DFT results

| Formula | Functional | Remark | Result |
|---|---|---|---|
| orthorhombic RuSb₂(010) with a C49 ZrSi₂(021) overlayer | r2SCAN+rVV10 | this method failed a lab check: work of separation | work of separation 1.56 J/m² |
| wurtzite-derived Mg₂PN₃(100)/tetragonal BaWO₄(101) junction | r2SCAN+rVV10 with HSE06 band edges | - | valence offset (film less substrate) 3.89 eV; conduction offset (film less substrate) 2.82 eV |